* non-crystalline In–Ga–Zn oxide with [In]:[Ga]:[Zn] = 2:1:2, O atom (bonded to 2 In, 1 Ga and 1 Zn; 3.55 Å from the defect) at interstitial H (charge +1; as a hydroxyl; nearest metals Ga at 2.3 Å, Ga at 2.3 Å, Zn at 2.7 Å, In at 2.8 Å and Zn at 3.0 Å): LAK on r²SCAN geometries (remark: such values missed their lab check; a learned potential made the glass) quadrupole coupling C_Q of ¹⁷O 2.71 MHz
* clean (110)-oriented RuAl surface, surface Al atom (bonded to 6 Ru and Al, and to 2 F of the adsorbate; 0.2 Å above the adsorbate-free surface's top heavy atom) beside reacted WF6 (split into F4W (on Al and Ru) and 2 × F (on Al and Ru)), 1.00 nm⁻² coverage: PBEsol ΔSCF on r²SCAN+rVV10 geometries (remark: its lab check passed, but had no case like this; other products may be lower) core-level Al 2p3/2 binding-energy shift (relative to the substrate's own line) 1.27 eV
* the gas-phase reaction Ru(EtCp)(dmpd) + SiH(NH2)3 → RuH(dmpd) + Si(NH2)3(cyclo[C(CH2CH3)CHCHCHCH]), second reactant: a molecular model of a hydride on nitride; surface modeled: silicon nitride; dmpd: 2,4-dimethylpentadienyl: transition-state theory with Eckart tunneling on r²SCAN-D4//ωB97X-D3(BJ) (remark: not checked against measurements; in ωB97M-V at 300 °C it's limited by the products' separation, so only an upper bound; another of the model's groups binds in the highest saddle, which may lie too low) log10 of the rate constant in cm³ molecule⁻¹ s⁻¹ (100 °C, high-pressure limit) -47.7, log10 of the rate constant in cm³ molecule⁻¹ s⁻¹ (200 °C, high-pressure limit) -39.2, log10 of the rate constant in cm³ molecule⁻¹ s⁻¹ (300 °C, high-pressure limit) -33.7, log10 of the rate constant in cm³ molecule⁻¹ s⁻¹ (400 °C, high-pressure limit) -30.2
* CaTiO3 perovskite with 2 Nb on Ti sites and 1 calcium vacancy per 8 f.u., lowest-energy configuration found, zero stress, space group P1, pseudocubic axes a ≤ b ≤ c, single-domain response at 0 K and constant strain: r²SCAN+rVV10 with PBEsol's Born charges and ε∞ (remark: this method missed its lab check; the cell is polar, so this may be a frozen ferroelectric's response; r2SCAN+rVV10 overestimates undoped CaTiO3's permittivity) lowest principal static permittivity 76.5, middle principal static permittivity 111, highest principal static permittivity 133
* OH-terminated amorphous TiO2 (4.1 OH nm⁻²), reaction O-H* + MoCl5 → O-MoCl4* + HCl at a full inhibitor layer of bis(dimethylamino)dimethylsilane (bound by SiMe2(NMe2)2 + H* → SiC4H12N* + C2H7N; 2.0 per nm²), 1.46 nm² of surface per supercell: HSE06-D3(BJ)//r²SCAN+rVV10 (remark: not checked against measurements; one patch of a glass that a learned potential made) reaction energy (from the separated reactants to the adsorbed products) -1.22 eV, reaction energy (from the separated reactants to the separated products) -0.87 eV
* Li2PtSb (lithium platinum antimonide) [#216]: RPBE + Boltzmann transport with electron-phonon scattering (remark: the same calculation in r2SCAN missed its lab check on Hall coefficients for a constant mean free path) ordinary weak-field Hall coefficient at 295 K (negative if electron-like) 2.18 ×10⁻¹⁰ m³/C, phonon-limited Hall mobility at 295 K 10 cm²/(V s)
* reaction 31/2 [NiCl2]2(g) + 55/4 SiH4(g) → Ni31Si12(s) + 7/4 SiCl4(g) + 55 HCl(g): RPBE//rev-vdW-DF2 (remark: this method missed its lab check, putting depositions too far uphill) electronic reaction energy -44.19 eV, reaction free energy with each gas at 1 bar (200 °C) -55.71 eV, reaction free energy with each gas at 1 bar (300 °C) -58.01 eV, reaction free energy with each gas at 1 bar (400 °C) -60.34 eV
* ceria (CeO2), Sn on the Ce site: HSE06 (remark: this charge state isn't settled) distance from the Sn atom to its nearest neighbour, O (charge +4) 2.01 Å, displacement of the Sn atom from the lattice site (charge +4) 0.59 Å, distance from the Sn atom to its nearest neighbour, O (charge +3) 2.07 Å, displacement of the Sn atom from the lattice site (charge +3) 0.45 Å, distance from the Sn atom to its nearest neighbour, O (charge +2) 2.09 Å, displacement of the Sn atom from the lattice site (charge +2) 0.36 Å